First-principles data

Q: What does r2SCAN give for a neutral vacancy on the N sublattice (V<sub>N</sub>) in Gd<sub>2</sub>FeN<sub>3</sub> (space group Immm, #71) (N-rich growth conditions)?
A: The formation energy is 1.51 eV.